diamond cubic Si (space group Fd-3m), Ge on Si's site next to Zn on Si's site, charge -1, spin 1/2, about Cs symmetry, nucleus: Ge with 3 Si at 2.38 to 2.39 Å and 1 Zn at 2.55 Å, part of the defect and with the most spin; hybrid DFT (HSE06) (remark: sensitive to the k-mesh; the isotropic part lacks core polarization); principal ⁷³Ge hyperfine value (smallest in size) -37.5 MHz; principal ⁷³Ge hyperfine value (middle in size) -37.6 MHz; principal ⁷³Ge hyperfine value (largest in size) -92.7 MHz
zinc-blende SiGe (space group F-43m), Si vacancy (V_Si), an ordered alloy, charge +1, spin 1/2, about C3v symmetry, nucleus: Ge with 3 Si at 2.41 Å, with the most spin; hybrid DFT (HSE06) (remark: sensitive to the k-mesh; rough, as it's sensitive to the k-mesh; the isotropic part lacks core polarization); principal ⁷³Ge hyperfine value (smallest in size) -162 MHz; principal ⁷³Ge hyperfine value (middle in size) -162 MHz; principal ⁷³Ge hyperfine value (largest in size) -222 MHz
argutite (GeO2), Ge vacancy (V_Ge), charge -2, spin 1, about Ci symmetry, nucleus: Ge with 6 O at 1.85 to 1.90 Å, 1.9 Å from the atom with the most spin, mean of 2 alike; hybrid DFT (HSE06) (remark: the isotropic part lacks core polarization); principal ⁷³Ge hyperfine value (smallest in size) 5.63 MHz; principal ⁷³Ge hyperfine value (middle in size) 5.87 MHz; principal ⁷³Ge hyperfine value (largest in size) 6.08 MHz
diamond-cubic Ge (space group Fd-3m), interstitial Ge, at the measured lattice, charge +1, spin 1/2, about Cs symmetry, nucleus: Ge with 4 Ge at 2.41 to 2.45 Å, 2.41 Å from the atom with the most spin; hybrid DFT (HSE06) (remark: this charge is never the stable one; the isotropic part lacks core polarization); principal ⁷³Ge hyperfine value (smallest in size) -14.2 MHz; principal ⁷³Ge hyperfine value (middle in size) -14.6 MHz; principal ⁷³Ge hyperfine value (largest in size) -22.7 MHz